Computed values

We ran r2SCAN meta-GGA on Zn in solid solution in TiC (#225) (Δμ_i ≤ 0 and vacancy E_f ≥ 0 as the only bounds on the rich limits, no limits from other compounds) (remark: this method missed its lab check) and found that its activation energy for C-vacancy-mediated diffusion at equilibrium under Ti-rich conditions, referenced to the most stable site is 2.76 eV and its equilibrium activation energy for diffusion by the C vacancy mechanism, relative to its most stable site (C-rich limit) is 3.56 eV.